Q: What does rev-vdW-DF2 give for cyclo[CCH(O)CH2CHCHCH]_ad + O_ad → cyclo[CCH(O)CHCHCHCH]_ad + OH_ad on the (10-11) surface of Ru (remark: this method missed its lab check; a much lower path may exist)?
A: The activation barrier from the separately adsorbed reactants is 1.64 eV.

Task: estimate the optB88-vdW//rev-vdW-DF2 result for the elementary step CH3C(O)CHC(CH2)O* + O* → CH2C(O)CHC(CH2)O* + OH* on Mo(111) (remark: the same calculation in rev-vdW-DF2 missed its lab check).
Answer: activation barrier from the separately adsorbed reactants 0.74 eV

Q: What does r2SCAN+rVV10//rev-vdW-DF2 give for the reaction cyclo[CH2CH2CHCHCH2CHCHCH]* + O* → cyclo[CCH2CH2CHCHCH2CHCH]* + OH* on Rh(211) (remark: the same calculation in rev-vdW-DF2 missed its lab check; the slab's lower magnetic state isn't used)?
A: The activation barrier from the separately adsorbed reactants is 1.18 eV.

Q: What does rev-vdW-DF2 give for the elementary step CCHCHCHC* + O* → CCHCCHC* + OH* on Ni(111) (remark: this method missed its lab check; a much lower path may exist)?
A: The activation barrier from the separately adsorbed reactants is 1.99 eV.

Q: What does RPBE//rev-vdW-DF2 give for the surface reaction of acac ligands with adsorbed H2O to adsorbed Hacac and OH on Co(0001) (Hacac: acetylacetone (enol), acac: acetylacetonate)?
A: The activation barrier from the separately adsorbed reactants is 0.52 eV.

Q: What does r2SCAN+rVV10//rev-vdW-DF2 give for HI* + O* → OH* + I* on the mixed nickel–silicon-terminated (111) surface of NiSi (remark: the same calculation in rev-vdW-DF2 missed its lab check)?
A: The activation barrier from the separately adsorbed reactants is 0.11 eV.

Q: What does rev-vdW-DF2 give for the Langmuir–Hinshelwood reaction between MoF6* and H* giving MoF5* and HF* on Mo/N-terminated beta-Mo2N(001) (remark: this method missed its lab check; the saddle has no imaginary mode on a rigid slab; a lower path, on which other bonds change too, may exist)?
A: The activation barrier from the separately adsorbed reactants is 1.02 eV.

Task: estimate the optB88-vdW//rev-vdW-DF2 result for the reaction MoBr4* + SiH3* → MoBr3* + SiH3Br* on the Si-terminated tetragonal MoSi2(112) surface (remark: the same calculation in rev-vdW-DF2 missed its lab check; only an estimate, as no saddle converged).
Answer: activation barrier from the separately adsorbed reactants 0.47 eV

Q: What does r2SCAN+rVV10//rev-vdW-DF2 give for the elementary step NH3* + O* → NH2* + OH* on Ir(211) (remark: the same calculation in rev-vdW-DF2 missed its lab check; the barrier may be too low, as DFT didn't follow the whole path)?
A: The activation barrier from the separately adsorbed reactants is 0.89 eV.

Task: estimate the rev-vdW-DF2 result for the reaction Ti(N(CH3)2)2(CH3)Cl* + H* → Ti(N(CH3)2)2Cl* + CH4* on Al-terminated γ-TiAl(110) (remark: this method missed its lab check).
Answer: activation barrier from the separately adsorbed reactants 1.30 eV

Q: What does RPBE//rev-vdW-DF2 give for the elementary step CH2C* + O* → CHC* + OH* on Cu(111)?
A: The activation barrier from the separately adsorbed reactants is 0.83 eV.

Q: What does r2SCAN+rVV10//rev-vdW-DF2 give for the reaction Ta((CH3)3CN)(N(CH3)2)(NH2)* + H* → Ta((CH3)3CN)(NH2)* + HN(CH3)2* on N-terminated ε-TaN(10-11) (remark: the same calculation in rev-vdW-DF2 missed its lab check; the saddle is only one stage's, and another may be higher; a much lower path may exist; DFT didn't follow the whole path)?
A: The activation barrier from the separately adsorbed reactants is 2.13 eV.